DFT results

We ran DFT (r2SCAN) on Y11Pd4Cd9 (Cmmm) and found that its net magnetization is 0.00 μB per atom.
When Y₇SbS₅ (Cmcm, orthorhombic) is calculated with r2SCAN+rVV10, the net magnetization is 0.03 μB per atom.
When La2IrPd3Ge4 (P4mm) is calculated with DFT (r2SCAN), the net magnetization is 0.00 μB per atom.
When hcp Tc (P63/mmc) is calculated with DFT (r2SCAN), the net magnetization is 0.00 μB per atom.